DFT results

Compound & Functional & Remark & Result \\
\hline
amorphous Al75Zr25 oxide & r²SCAN+rVV10 & a learned potential made the glass & ρ 3.845 g/cm3; modulus of elasticity in tension 145.230 GPa; avg. CN of cations 4.996; average bond distance 1.909 Å; formation energy per atom -3.331 eV/atom \\
non-crystalline Zn₀.₇₉Si₀.₂₁O₁.₂₁ & r²SCAN+rVV10 & a learned potential made the glass & ρ 4.71 g/cm3 \\
non-crystalline Ge₄₇In₁₉Se₃₄ & r²SCAN+rVV10 & a learned potential made the glass & ρ 5.36 g/cm3 \\
amorphous Sb23Ga10Se40Te27 & r²SCAN+rVV10 & a learned potential made the glass & ρ 5.381 g/cm3; modulus of elasticity in tension 23.025 GPa; average bond distance 2.651 Å; formation energy per atom -0.198 eV/atom \\
amorphous As50Sb14Se36 & r²SCAN+rVV10 & a learned potential made the glass & ρ 4.83 g/cm3 \\
amorphous Si79Al21 oxynitride with 70% N & r²SCAN+rVV10 & a learned potential made the glass & ρ 2.926 g/cm3; modulus of elasticity in tension 201.268 GPa; avg. CN of cations 4.032; average bond distance 1.742 Å; formation energy per atom -1.629 eV/atom \\
non-crystalline Sn₀.₅₄Zn₀.₃₁Zr₀.₀₈In₀.₀₇O₁.₆₅₅ & r²SCAN+rVV10 & a learned potential made the glass & ρ 6.269 g/cm3; modulus of elasticity in tension 110.240 GPa; avg. CN of cations 5.429; average bond distance 2.060 Å; formation energy per atom -1.874 eV/atom \\
non-crystalline Si₀.₅₈Ca₀.₄₂O₁.₅₈ & r²SCAN+rVV10 & a learned potential made the glass & ρ 2.74 g/cm3 \\
amorphous As26Sb18Ge14Se42 & r²SCAN+rVV10 & a learned potential made the glass & ρ 4.905 g/cm3; modulus of elasticity in tension 23.619 GPa; mean coordination number (MCN) 2.740; average bond distance 2.526 Å; formation energy per atom -0.074 eV/atom \\
non-crystalline Hf₀.₅₈La₀.₃₄Sr₀.₀₈O₁.₇₅ & r²SCAN+rVV10 & a learned potential made the glass & ρ 7.79 g/cm3 \\
non-crystalline Al₀.₇₇Si₀.₂₃OxNy (N/(N+O) = 0.5) & r²SCAN+rVV10 & a learned potential made the glass & ρ 3.12 g/cm3 \\
a-Fe₆₄P₂₀Ta₁₆ & r2SCAN meta-GGA & a learned potential made the glass & ρ 9.24 g/cm3 \\
amorphous As37Ag5S58 & r²SCAN+rVV10 & a learned potential made the glass & ρ 3.43 g/cm3 \\
a-B₂₃C₇Co₇₀ & r2SCAN meta-GGA & a learned potential made the glass & ρ 8.08 g/cm3 \\
non-crystalline Si₀.₆₁Ca₀.₃₉O₁.₆₁ & r²SCAN+rVV10 & a learned potential made the glass & ρ 2.724 g/cm3; modulus of elasticity in tension 69.479 GPa; avg. CN of cations 4.827; average bond distance 2.004 Å; formation energy per atom -3.148 eV/atom \\
non-crystalline In₀.₇₅Si₀.₂₅O₁.₆₂₅ & r²SCAN+rVV10 & a learned potential made the glass & ρ 5.796 g/cm3; modulus of elasticity in tension 103.613 GPa; avg. CN of cations 5.277; average bond distance 2.059 Å; formation energy per atom -2.115 eV/atom \\
non-crystalline Ge₁₆P₆Se₆₇Si₁₁ & r²SCAN+rVV10 & a learned potential made the glass & ρ 3.71 g/cm3 \\
non-crystalline Hf₀.₈₅Al₀.₁₅OxNy (N/(N+O) = 0.35) & r²SCAN+rVV10 & a learned potential made the glass & ρ 9.166 g/cm3; modulus of elasticity in tension 165.968 GPa; avg. CN of cations 5.793; average bond distance 2.096 Å; formation energy per atom -2.913 eV/atom \\
non-crystalline Si₀.₆₆Zr₀.₂₃Zn₀.₁₁O₁.₈₉ & r²SCAN+rVV10 & a learned potential made the glass & ρ 3.14 g/cm3 \\
non-crystalline Sn₀.₇₁Ga₀.₁₆Mg₀.₁₃O₁.₇₉ & r²SCAN+rVV10 & a learned potential made the glass & ρ 6.08 g/cm3 \\
non-crystalline Al₀.₆₇Si₀.₃₃O₁.₆₆₅ & r²SCAN+rVV10 & a learned potential made the glass & ρ 2.842 g/cm3; modulus of elasticity in tension 114.461 GPa; avg. CN of cations 4.277; average bond distance 1.747 Å; formation energy per atom -3.102 eV/atom \\
non-crystalline Nb₀.₆₄Ge₀.₂₈Ta₀.₀₈O₂.₃₆ & r²SCAN+rVV10 & a learned potential made the glass & ρ 4.055 g/cm3; modulus of elasticity in tension 53.916 GPa; avg. CN of cations 5.082; average bond distance 1.900 Å; formation energy per atom -2.557 eV/atom \\
amorphous Zr66Ti34 oxide & r²SCAN+rVV10 & a learned potential made the glass & ρ 4.95 g/cm3 \\
non-crystalline Al₀.₆₇Hf₀.₃₃O₁.₆₆₅ & r²SCAN+rVV10 & a learned potential made the glass & ρ 5.678 g/cm3; modulus of elasticity in tension 156.777 GPa; avg. CN of cations 5.196; average bond distance 1.930 Å; formation energy per atom -3.402 eV/atom \\